DFT results

free pair of neutral carbon and scandium atoms, most stable electronic state found, E = 0 for the dissociated atoms / scalar-relativistic MP2 (remark: not checked against measurements) / interaction energy at a separation of 1.4 Å -0.735 eV / interaction energy at a separation of 1.5 Å -2.019 eV
tellurium-doped P6₃mc GaN with 1.39% substitution on the nitrogen sublattice (6.1×10²⁰ dopant atoms/cm³), neutral dopants arranged periodically, fixed undoped r2SCAN cell, without spin-orbit interaction / TASK on r²SCAN geometries (remark: not checked against measurements) / Fermi level position above the CBM (pristine host, same electron density, compensating jellium) 0.947 eV
cyclo[CH2CH2CH2CH2CHCH] surface species on tungsten (110) / r²SCAN+rVV10//rev-vdW-DF2 (remark: the same calculation in rev-vdW-DF2 missed its lab check on binding energies) / free energy of adsorption with harmonic vibrational contributions at 200 °C and 10 Pa -0.98 eV / free energy of adsorption with harmonic vibrational contributions at 300 °C and 10 Pa -0.70 eV / free energy of adsorption with harmonic vibrational contributions at 400 °C and 10 Pa -0.43 eV
N-Ga2Al dangling bond near the polar Al0.25Ga0.75N/Si3N4 interfaces, 0.8 Å into the Al0.25Ga0.75N from interface 2, the N face, (000-1), of Al0.25Ga0.75N against Si3N4, total charge 0, reaction: N• + H2 → N-H + H / r²SCAN+rVV10 (remark: one path at one site in one model; the released atom ends up bonded, not free; more than one step, with one saddle converged; not checked against measurements) / forward activation energy 0.34 eV / barrier height for the reverse reaction 0.87 eV
ruthenium-electrode stack, Ru(0001)/a-HfO2/Ru(0001), with one oxygen vacancy, 2.2 Å from the outermost atomic plane of the electrode at interface 1, coordinated by 3 Hf and 1 Ru, 10.5×10¹³ cm⁻² / DFT (PBEsol) (remark: one site in one model; includes a wider rearrangement of the stack; not checked against measurements) / formation energy with E_F at the electrode Fermi level, relative to O2 molecules 3.88 eV / ΔE_scav for O from this site to an interstitial position in the bulk-like part of the electrode (< 0 favourable) 4.67 eV / O transfer energy from this site to the nearer interface (negative = favourable) 0.26 eV
α-cristobalite SiO2(101) with 4.9 single silanols per nm², C atom (in C8H12Ir; bonded to 2 H and 2 C; one of 4 alike) of the adsorbed product of the step O-H* + Ir(EtCp)(cod) → O-Ir(cod)* + EtCpH (cod = 1,5-cyclooctadiene), coverage 0.61 per nm² / r²SCAN+rVV10 (remark: the product may have lower forms) / d_C-H 1.09 angstrom / lower end of the C–C bond-length range 1.52 angstrom / length of the longest carbon–carbon bond 1.54 angstrom / height h above the top non-H atom of the adsorbate-free slab 2.7 angstrom
bare Cu2O(111), ordered monolayer of the phosphonic acid C11H25O4P (R-PO(OH)2 → RPO3H* + H*, R = 11-hydroxyundecyl, H* on a surface anion), 4.84 molecules per nm², 3 per cell / rev-vdW-DF2 (remark: this kind of calculation missed its lab check; such changes were mostly too negative; a non-stoichiometric surface may be more stable; not every molecule is bonded to the surface; protons moved, so the layer isn't quite the equation's product; includes a rearrangement of the surface) / change in work function after coating, taken as the vacuum-level step with band bending neglected -0.12 eV
acetic acid adsorbed on bare cubic TaN(100), distorted, coverage 0.65 per nm², reacted: split into C2H3O (on Ta) and OH (on Ta), 1 C-O bond opened / rev-vdW-DF2 (remark: the same calculation in r2SCAN+rVV10 missed its lab check; the thin slab distorts; the surface is metastable, as it has a lower form; other products may be lower) / reaction energy for chemisorption from the gas, with reaction at the surface (negative = exothermic) -2.84 eV
CH3C(CH)CHC(CH3)CH2O(a) → CH3C(C)CHC(CH3)CH2O(a) + H(a) on the Ru(10-11) facet / rev-vdW-DF2 (remark: not checked against measurements) / reaction energy at infinite separation of the adsorbed species -0.50 eV
the gas-phase dissociation Si(vinyl)2⁺ → Si(vinyl)⁺ + C2H3 / ωB97M-V//ωB97X-D3(BJ) (remark: not checked against measurements) / ΔE of dissociation at 0 K 2.53 eV
amorphous Ta2O5 with 4.7 OH/nm², reaction [C6H5N]H* + Hf(NMe2)4 → [C6H5N]Hf(NMe2)3* + HNMe2 (Hf(NMe2)4 = tetrakis(dimethylamido)hafnium) at a full inhibitor layer of aniline (bound by aniline + OH* → C6H6N* + H2O; 3.9 per nm²), lateral cell area: 1.27 nm² / optB88-vdW//r²SCAN+rVV10 (remark: not checked against measurements; one patch of a glass that a learned potential made; the slab has a lower form) / net reaction energy with reactants and products at infinite separation 0.22 eV
MoCl4 on Si-terminated hexagonal MoSi2(10-11) / rev-vdW-DF2 (remark: this method missed its lab check; the surface itself rearranges; some starts fell apart, so it may be short-lived) / adsorption energy E_ads (negative = bound) -2.53 eV / E_form (ref. Mo(s), HCl(g), H2(g)) -3.00 eV
a-SiC:H with 42 at.% H (modeled as Si40C44H60), one Ar atom, bottleneck site of one supercell, within a ring formed by 9 Si and 9 C atoms, centred 1.56 Å from the closest atom of the undistorted network, shortest contact Ar···H = 2.09 Å / r²SCAN on r²SCAN+rVV10 geometries (remark: not checked against measurements; the glass is a bond-switching model) / activation energy for permeation, from the gas phase to the top of the easiest path through the glass 2.44 eV / overall diffusion barrier along the optimal minimum-energy path (MEP) through the glass, referenced to the lowest-energy site 2.52 eV
subsurface oxygen occupying an interstitial position in Pd(111), 1.7 oxygen atoms per nm², in the most stable of the sites lying up to 2.15 Å under the surface / rev-vdW-DF2 / Δz of O from the topmost clean-surface atoms (positive outward) -1.27 angstrom / shortest O–Pd distance 1.97 angstrom / AIM atomic charge q_O -0.67 e
a-InGaZnO4 model prepared by cooling at 3 K/ps, O atom (bonded to 1 In, 1 Ga and 1 Zn; 2.85 Å from the defect) at an O vacancy holding two H (charge +2; as one H on metal and a hydroxyl; the missing O was bonded to 1 In, 1 Ga and 1 Zn; nearest metals In at 2.0 Å, Ga at 2.0 Å, Zn at 2.5 Å, Zn at 2.9 Å and Ga at 2.9 Å) / HSE06 on r²SCAN geometries (remark: such values missed their lab check; a learned potential made the glass) / ¹⁷O C_Q 5.57 MHz
bare NiSi(010), in the setting Pnma, whose b is the shortest axis, C atom (in C4F6, which has no bond to the surface; bonded to F and 2 C; one of 2 alike) of reacted octafluorocyclobutane (split into C4F6 (with no bond to the surface) and 2 × F (on Si)), coverage 0.89 per nm² / r²SCAN ΔSCF on r²SCAN+rVV10 geometries (remark: not checked against measurements; the thin slab distorts; the surface is metastable, as it has a lower form; other products may be lower) / initial-state part of the C 1s shift (relative to C bonded to 2 F and 2 C in gaseous C4F8, after adding the adsorbate-free surface's work function) -1.98 eV